Calculated properties

the reaction 4 RhSi(s) + Rh(CH2CHCH2)(CO)2(g) → Rh5Si3(s) + SiO2(s) + 15/4 C(s) + 5/4 CH4(g) / r2SCAN+rVV10//rev-vdW-DF2 (remark: this method missed its lab check, putting depositions too far uphill) / reaction energy (electronic) -7.89 eV / free energy of reaction, ΔG_r, at 200 °C and a partial pressure of 1 bar for each gas -7.44 eV / free energy of reaction, ΔG_r, at 300 °C and a partial pressure of 1 bar for each gas -7.36 eV / free energy of reaction, ΔG_r, at 400 °C and a partial pressure of 1 bar for each gas -7.26 eV
amorphous SiO2 with a methylated surface, used as a model of SiOCH, having 2.8 Si-CH3 and 1.4 OH per square nanometer, reaction O-H* + RuCpEt(CO)2 → O-RuEt(CO)2* + CpH (RuCpEt(CO)2 = dicarbonyl(cyclopentadienyl)(ethyl)ruthenium) at a full inhibitor layer of acetic acid (bound by AcOH + OH* → C2H3O2* + H2O; 0.7 per nm²), 1.45 nm² cell, gas at 10 Pa / transition-state theory on ωB97M-V//r2SCAN+rVV10 (remark: not checked against measurements; one patch of a glass that a learned potential made; the slab may have a lower form; with estimated vibrations) / log10 of the site-normalised net rate (s⁻¹) at 150 °C, parallel reactions not considered -21.9 / log10 of the site-normalised net rate (s⁻¹) at 250 °C, parallel reactions not considered -17.1 / log10 of the site-normalised net rate (s⁻¹) at 350 °C, parallel reactions not considered -13.9
substrate-free Hf0.5Zr0.5O2 film with a thickness of 6 cation layers, cut parallel to the (101) plane of the polar Pca21 crystal, polar axis c, Hf and Zr in alternate planes, bare / r2SCAN+rVV10 (remark: not checked against measurements) / distance between cation planes 1 and 2, counting from the positively polarised side 1.721 Å / distance between cation planes 2 and 3, counting from the positively polarised side 1.907 Å / distance between cation planes 3 and 4, counting from the positively polarised side 1.984 Å / distance between cation planes 4 and 5, counting from the positively polarised side 1.921 Å / distance between cation planes 5 and 6, counting from the positively polarised side 1.623 Å
fcc Rh(111) surface covered by a thin SiC layer quenched from the melt, layer of 44 atoms per nm², mean of 2 samples, 100 Å² surface cell / r²SCAN (remark: a learned potential made the layer) / mean interatomic distance of bonded Rh–Si pairs linking added atoms and substrate 2.40 Å